First-principles data

Mg and Ta co-doped wurtzite AlN (25% and 12.5% of cation sites, respectively), (0001) film, biaxial strain ε = -3%, one Al30Mg12Ta6N48 quasirandom cell, lowest-lying unconstrained +P to −P path found, 48 f.u. by DFT (LDA) (remark: not checked against measurements) => switching barrier 74.9 meV per formula unit
polar Pca2₁ phase of Hf0.75Zr0.25O2 with 3.12 cat.% Sr and compensating vacancies on 1.56% of O sites, zero external stress, one special quasi-random Hf23Zr8SrO63 cell, domain-wall-free switching with interchange of the spacer and polar layers by r²SCAN+rVV10 (remark: not checked against measurements; another path to the same state is lower) => switching barrier 98.7 meV per formula unit
wurtzite AlN with Li on 12.5% of the cation sites and P on 12.5% of the cation sites, stress-free, one quasi-random Al36Li6P6N48 cell, lowest unconstrained path found for polarization reversal in 48 formula units by DFT (r2SCAN) (remark: not checked against measurements) => switching barrier 42.7 meV per formula unit
polar Pca2₁ phase of HfO2 with 6.25 cat.% Li and compensating vacancies on 4.69% of O sites, zero stress, single Hf30Li2O61 SQS, homogeneous polarization switching via the tetragonal phase by DFT (r2SCAN) (remark: not checked against measurements; the tetragonal structure is distorted) => switching barrier 22.3 meV per formula unit, energy of the reversed state relative to the start, with the dopants left in place 6.4 meV per formula unit, spontaneous polarization (half the charge switched along c) 39.3 μC/cm²
polar orthorhombic (Pca21) Hf0.5Zr0.5O2 with Lu on 6.25% of the cation sites and compensating vacancies on 1.56% of the O sites, (001) film at -2% biaxial strain, one quasi-random Hf15Zr15Lu2O63 cell, uniform polarization reversal with oxygen crossing the cation planes, through Pbcm by DFT (r2SCAN) (remark: not checked against measurements) => switching barrier 145.8 meV per formula unit, energy of the reversed state relative to the start, with the dopants left in place 2.5 meV per formula unit, spontaneous polarization (half the charge switched along c) 66.5 μC/cm²
wurtzite AlN with B on 4.17% of the cation sites and La on 4.17% of the cation sites, stress-free, one quasi-random Al44B2La2N48 cell, lowest unconstrained path found for polarization reversal in 48 formula units by DFT (LDA) (remark: not checked against measurements) => switching barrier 76.5 meV per formula unit
wurtzite Al0.67Sc0.33N with Ca on 4.17% of the cation sites and Ti on 4.17% of the cation sites, stress-free, one quasi-random Al28Sc16Ti2Ca2N48 cell, uniform polarization reversal through the layered hexagonal structure by r²SCAN+rVV10 (remark: not checked against measurements; probably an upper bound) => switching barrier 67.0 meV per formula unit
polar orthorhombic HfO2 with Ce substituting for 12.5% of the cations, (001) film, +2% biaxial strain, Hf28Ce4O64 SQS cell, homogeneous polarization switching via the tetragonal phase by r²SCAN+rVV10 (remark: not checked against measurements; the tetragonal structure is distorted) => switching barrier 47.3 meV per formula unit, energy of the reversed state relative to the start, with the dopants left in place 2.8 meV per formula unit, spontaneous polarization (half the charge switched along c) 42.0 μC/cm²
polar orthorhombic (Pca21) HfO2 with N on 3.12% of the anion sites and compensating vacancies on 1.56% of the O sites, (111) film, biaxial strain of 0%, Hf32O61N2 cell, uniform switching in which the structure passes through the tetragonal phase by HSE06 on r²SCAN+rVV10 geometries (remark: not checked against measurements) => switching barrier 67.7 meV per formula unit
polar Pca2₁ phase of Hf0.75Zr0.25O2 with 6.25 cat.% Ca and compensating vacancies on 3.12% of O sites, zero stress, single Hf23Zr7Ca2O62 SQS, homogeneous polarization switching via the tetragonal phase by DFT (LDA) (remark: not checked against measurements; the tetragonal structure is distorted) => switching barrier 48.8 meV per formula unit, energy of the reversed state relative to the start, with the dopants left in place 36.8 meV per formula unit, spontaneous polarization (half the charge switched along c) 46.9 μC/cm²
wurtzite ZnO with Ge on 4.17% of the cation sites and compensating vacancies on 4.17% of the cation sites, stress-free, one quasi-random Zn44Ge2O48 cell, uniform polarization reversal through the layered hexagonal structure by r²SCAN+rVV10 (remark: not checked against measurements) => switching barrier 79.1 meV per formula unit, energy of the reversed state relative to the start, with the dopants left in place 0.0 meV per formula unit, spontaneous polarization (half the charge switched along c) 84.7 μC/cm²
polar orthorhombic (Pca21) Hf0.5Zr0.5O2 with Ga on 12.5% of the cation sites and compensating vacancies on 3.12% of the O sites, (111) film at +2% biaxial strain, one quasi-random Hf14Zr14Ga4O62 cell, uniform polarization reversal with oxygen crossing the cation planes, through Pbcm by DFT (LDA) (remark: not checked against measurements; the polar phase is strongly distorted; includes an atom's hop to another site) => switching barrier 134.4 meV per formula unit, energy of the reversed state relative to the start, with the dopants left in place 5.7 meV per formula unit, spontaneous polarization (half the charge switched along c) 81.1 μC/cm²